Computed values

TiZr₂Te₆ in R-3, No. 148; rVV10; density of electronic states g(E) within roughly 0.4 eV on either side of the Fermi level: 0.485 states/eV per atom; highest Γ-point phonon frequency of the simulation cell: 217.8 1/cm